When an In atom (neighbours O at 2.05, 2.13, 2.13, 2.15 and 2.20 Å; nearest metal Zn at 2.92 Å; 4.19 Å from the defect) at an O vacancy (charge +1; the missing O was bonded to 2 In, 1 Ga and 1 Zn; nearest metals Ga at 2.1 Å, In at 2.1 Å, Zn at 2.6 Å, In at 2.6 Å and Zn at 3.5 Å) in low-density amorphous InGaZnO₄ (4.75 g/cm³) is calculated with r2SCAN meta-GGA (remark: not checked against measurements; a learned potential made the glass; this method's Ga and In couplings were 30 to 70% too small in two measured radicals; the isotropic part lacks core polarization; this form is never the stable one in HSE06), the ¹¹⁵In Fermi contact hyperfine coupling is 98.3 MHz, the ¹¹⁵In A-tensor principal value (smallest by absolute value) is 97.4 MHz, the principal value of A(¹¹⁵In) with the second-largest magnitude is 97.8 MHz and the largest-magnitude principal value of the ¹¹⁵In hyperfine tensor is 99.5 MHz.